DFT results

## ZnPbSeTe (R3m)
HSE06 results
calculated band gap: 1.32 eV

## zinc-blende AlP (F-43m), -3% biaxial strain in the (110) plane
PBEsol results
calculated band gap: 0.93 eV
experiment: unstrained AlP (F-43m): band gap = 2.45 eV (300 K, indirect)